Simulation summary

r²SCAN run on heavily doped GaAs (F-43m) with 3.12% substitution of Ga by Cd ([Cd] = 6.9×10²⁰ cm⁻³), periodic array of neutral dopants, at the undoped r2SCAN lattice (remark: not checked against measurements) finished: theoretical change in the band gap from the dopants' lattice strain alone = -0.051 eV
PW6B95-D3(BJ)//ωB97X-D3(BJ) run on oxidative addition Ir(CH2CHCH2)(CO)2(g) + SiH2Cl2(g) → Ir(CH2CHCH2)(SiH2Cl)Cl(CO)2(g) (remark: the same calculation in ωB97M-V missed its lab check on activation energies) finished: activation enthalpy at 298 K (from separated reactants, singlet path) = 60.9 kJ/mol
r2SCAN+rVV10 on rescaled rev-vdW-DF2 geometries run on W in place of one Mo atom 4.1 Å below the Si-terminated Mo3Si(110) surface (remark: the same calculation in rev-vdW-DF2 missed its lab check on pure metals) finished: substitution energy (W taken from solid W, Mo returned to solid Mo) = 0.37 eV
r2SCAN+rVV10 run on ZB AlN containing 33.3% chromium (cation basis), stress-free, one quasi-random Al32Cr16N48 cell (remark: an electronic state is unsure) finished: mean Bader charge of Al = 2.49 e, mean Bader charge of Cr = 1.52 e, mean Bader charge of N = -2.17 e
HSE06//r2SCAN+rVV10 run on α-quartz SiO2(0001) with 9.7 geminal silanols per nm² (remark: a thin slab's edges, which may be those of its other face) finished: valence band maximum relative to the vacuum level = -9.29 eV, conduction band minimum relative to the vacuum level = -1.64 eV
r²SCAN run on β-Si3N4 (P63/m), B_Si–H_i complex, charge 0 (remark: such values missed their lab check) finished: initial-state N 1s binding-energy shift from the perfect crystal (one atom 1.5 Å from the defect's centre) = 0.21 eV, initial-state N 1s binding-energy shift from the perfect crystal (one atom 1.6 Å from the defect's centre) = -0.21 eV, initial-state N 1s binding-energy shift from the perfect crystal (one atom 1.9 Å from the defect's centre) = 0.19 eV, initial-state N 1s binding-energy shift from the perfect crystal (one atom 2.2 Å from the defect's centre) = 0.08 eV, initial-state Si 2p binding-energy shift from the perfect crystal (one atom 2.4 Å from the defect's centre) = 0.20 eV, initial-state N 1s binding-energy shift from the perfect crystal (one atom 2.8 Å from the defect's centre) = 0.27 eV
r²SCAN run on Mo (Im-3m), self-supporting film (orientation (111), thickness 0.73 nm), 8 atomic layers, with 5.8 Cl atoms/nm² adsorbed in an ordered layer on the top face (remark: this method missed its lab check on elements' work functions) finished: work function (mean of the top and bottom faces) = 4.27 eV
HSE06+D3(BJ)//r2SCAN+rVV10 run on a single Bi adatom on Si(111), with one H on each top Si atom, unreacted with the surface (remark: the same calculation in r2SCAN+rVV10 missed its lab check; rests on an intact structure that is metastable against reacting with the surface) finished: binding energy against the free atom (positive if bound) = 0.32 eV
r2SCAN on r2SCAN+rVV10 geometries run on hydroxylated m-HfO2(-111) with terminal and bridging OH coverages of 2.3 and 2.3 nm⁻², F atom (bonded to 3 Hf of the surface) of reacted NF3 (split into FN (on O) and 2 × F (on Hf)), coverage 0.76 per nm² (remark: other products may be lower) finished: Bader charge of F (ground state) = -0.80 e, Bader charge of F (with the core hole, counting its charge) = -0.04 e, adsorbate's gain of Bader electrons with the core hole (which overstates the charge transfer) = 0.19
r2SCAN+rVV10 run on monoclinic (P21/c) Hf0.5Zr0.5O2 with Ge on 6.25% of the cation sites, clamped to the polar phase's (111) plane at 0% biaxial strain, in its own lowest orientation, one quasi-random Hf15Zr15Ge2O64 cell (remark: the monoclinic phase is strongly distorted) finished: volume per cation site = 34.97 Å³, mean in-plane stress (positive if tensile) = 3.8 GPa
r2SCAN-D4//ωB97X-D3(BJ) run on the gas-phase dissociative electron attachment e⁻ + ZrCl3(acac) → ZrCl2(acac) + Cl⁻, acac: acetylacetonato (remark: not checked against measurements) finished: thermochemical threshold energy at 0 K = 0.54 eV
HSE06 on r2SCAN+rVV10 geometries run on layered hexagonal phase of GaN containing lithium at 12.5% and niobium at 12.5% of the cation sites, constrained to stay flat, stress-free, one quasi-random Ga36Li6Nb6N48 cell (remark: not checked against measurements) finished: energy relative to the wurtzite phase = 200.7 meV per formula unit
HSE06 on r2SCAN+rVV10 geometries run on yttrium-doped ZrO2, antipolar orthorhombic phase (Pbca), 6.25% of cation sites doped, 1.56% of oxygen sites vacant as compensation, clamped to the polar phase's (111) plane at +1% biaxial strain, in its own lowest orientation, one quasi-random Zr30Y2O63 cell (remark: not checked against measurements) finished: theoretical band gap (counting any defect levels) = 5.0 eV
r²SCAN run on near-interface H interstitial at coherently strained Al0.25Ga0.75N on GaN(0001), 5.2 Å into the Al0.25Ga0.75N from interface 2, the N face, (000-1), of GaN against Al0.25Ga0.75N, bonded to 1 Ga + 1 N at charge +1, bonded to 3 Ga at charge -1, Fermi level at the VBM of GaN, against H2 molecules (remark: one site in one model; not checked against measurements) finished: formation energy (charge +1) = -0.01 eV, formation energy (charge 0) = 2.92 eV, formation energy (charge -1) = 4.26 eV
detailed balance with unit sticking on rev-vdW-DF2 run on AlF3(ads) on RhAl(110) with Al/Rh termination (remark: this method missed its lab check on binding energies) finished: log10 of the desorption rate constant in s⁻¹ (200 °C) = -3.9, log10 of the desorption rate constant in s⁻¹ (300 °C) = -0.4, log10 of the desorption rate constant in s⁻¹ (400 °C) = 2.1
HSE06 on r2SCAN+rVV10 geometries run on TiO2:Sc (α-PbO2 structure, 2 Sc_Ti and 1 V_O in the 12-f.u. cell), lowest arrangement found, stress-free, space group P1 (remark: not checked against measurements; the α-PbO2-type cell's phonons weren't tested) finished: theoretical band gap = 4.3 eV
HSE06 run on Se_i within the layer of freestanding monolayer WSe2 (2H phase) under a biaxial tensile strain of 2% (remark: the same atoms are lower as another defect; such values missed their lab check) finished: transition level above valence band (+1/0) = 0.59 eV, transition level below conduction band (+1/0) = 1.20 eV, transition level relative to the vacuum level (+1/0) = -4.97 eV, transition level above valence band (0/-1) = 1.80 eV, transition level below conduction band (0/-1) = -0.01 eV, transition level relative to the vacuum level (0/-1) = -3.76 eV
a collision-limit estimate on r2SCAN-D4//PBE0-D3(BJ) run on the gas-phase reaction SiH2(NMe3) → SiH2 + NMe3 (remark: not checked against measurements) finished: log10 of an upper bound on the high-pressure rate constant in s⁻¹ (200 °C) = 1.6, log10 of an upper bound on the high-pressure rate constant in s⁻¹ (300 °C) = 4.4, log10 of an upper bound on the high-pressure rate constant in s⁻¹ (400 °C) = 6.3
HSE06 run on sinoite (Si2ON2), Ag_Si defect, with the pure elements as reservoirs (remark: not checked against measurements) finished: formation energy with Fermi level in mid gap = 9.27 eV, most stable charge with Fermi level in mid gap = -2 e, formation energy with Fermi level at valence band top (charge +1) = 11.27 eV, formation energy with Fermi level at valence band top (charge 0) = 11.68 eV, formation energy with Fermi level at valence band top (charge -1) = 13.15 eV, formation energy with Fermi level at valence band top (charge -2) = 15.87 eV
a collision-limit estimate on r2SCAN-D4//PBE0-D3(BJ) with Lindemann falloff run on the gas-phase reaction NbI4 → NbI3 + I (remark: not checked against measurements) finished: log10 of an upper bound on the rate constant in s⁻¹ (300 °C, in 100 Pa of N2) = -9.4
HSE06 run on an N vacancy near the interface of Si3N4 on Si(111), 3.6 Å into the amorphous Si3N4 from interface 2, at a site bonded to 3 Si (remark: one site in one model; its rebonding leaves an atom further out short of a bond) finished: net spin moment (charge state +1) = 0.00 μB, shortest distance across the vacancy, Si-Si (charge state +1) = 2.54 Å
LDA run on cation–anion codoped Pca2₁ ZrO2 (Y on 3.12% of cation sites, F on 1.56% of anion sites), stress-free, one quasi-random Zr31YO63F cell, single domain, axis 1 the long one and 3 along the polarization as counted from fluorite (remark: not checked against measurements) finished: piezoelectric constant e33 = -1.72 C/m², piezoelectric constant e31 = -1.16 C/m², piezoelectric constant e32 = -1.67 C/m², piezoelectric constant e15 = -0.18 C/m², piezoelectric constant e24 = 0.76 C/m²
scalar-relativistic r2SCAN run on phosphorus–calcium neutral-atom pair in isolation, lowest electronic state found, spin-unrestricted finished: expectation value of S² (1 Å apart) = 0.75, expectation value of S² (1.1 Å apart) = 0.75, expectation value of S² (1.2 Å apart) = 0.75, expectation value of S² (1.3 Å apart) = 0.75, expectation value of S² (1.4 Å apart) = 0.75, expectation value of S² (1.5 Å apart) = 0.75
r²SCAN run on Al at the Σ9 (221)[1-10] symmetric tilt grain boundary in fcc Ir, 1.13 solute atoms per nm² (remark: this method missed its lab check) finished: segregation energy from its most stable site in bulk Ir (negative if bound) (most stable site) = -0.15 eV